Crystal	Symmetry	Case	Theory	Remark	Highest phonon wavenumber at q = 0 (without LO–TO splitting) [1/cm]
W3S5Se	Cm	(001) in-plane biaxial strain of +2%	PBE+D3(BJ)	without LO-TO splitting	415